Calculations on the point defect Sb_Te⁰ (site 2 of 4) in BiSb₃Se₂Te₄ (Cm) (30-atom cell, chemical potentials of the pure elements) with PET-MAD-S 1.6+D3(BJ) (machine-learned potential) yield a defect formation enthalpy ΔH_f of 0.89 eV.
Calculations on the point defect V_Si⁰ (site 1 of 2) in ordered Ge₀.₅Si₀.₅O₂ (Pmmm) (36-atom cell, chemical potentials of the pure elements) with SevenNet-l3i5 (machine-learned potential) yield a defect formation enthalpy ΔH_f of 13.86 eV.